Calculated properties

At the DFT (r2SCAN) level, a (101)-oriented surface of Pt2AuAl (P4/mbm) shows a surface energy γ of 1.65 J/m^2.
According to r2SCAN+rVV10, the (0001) surface of CsC7Te (R-3) has a surface energy γ of 0.12 J/m^2.
According to r2SCAN+rVV10, a (21-31)-oriented surface of Al7Te10 (R32) (remark: perhaps lowered by a distortion) has a surface energy γ of 0.51 J/m^2.
At the DFT (r2SCAN) level, a (10-11)-oriented surface of La3Mg3Ni2Zn (P-62m) (no spin) shows a surface energy γ of 0.91 J/m^2.
According to r2SCAN+D4, a (001)-oriented surface of Ta4SbSe2 (I4/mmm) has a surface energy γ of 0.20 J/m^2.
According to DFT (r2SCAN), a (110)-oriented surface of Th3Pd3Sb4 (I-43d) has a surface energy γ of 1.28 J/m^2.
At the DFT (r2SCAN) level, a (01-11)-oriented surface of Li3Ga2N3 (P3m1) (remark: may be polar) shows a surface energy γ of 1.15 J/m^2.
At the DFT-PBEsol level, a (101)-oriented surface of RuSiAsP (Pnma) shows a surface energy γ of 1.51 J/m^2.
According to DFT (r2SCAN), a (101)-oriented surface of MgNiIr5CdB2 (P2/m) has a surface energy γ of 2.03 J/m^2.
At the DFT (r2SCAN) level, a (001)-oriented surface of Ca2GaAlO5 (Pnma) shows a surface energy γ of 1.45 J/m^2.
At the DFT (r2SCAN) level, a (20-3)-oriented surface of Mg2Zr3N5 (C2/m) shows a surface energy γ of 1.34 J/m^2.
At the DFT (r2SCAN) level, a (110)-oriented surface of Ti2Ir (I4/mmm) shows a surface energy γ of 2.30 J/m^2.